First-principles data

Formula, Symmetry, Theory, Volume [Å³ per atom]
Rb2TlInH4 (rubidium thallium indium hydride), Amm2, HSE, 24.4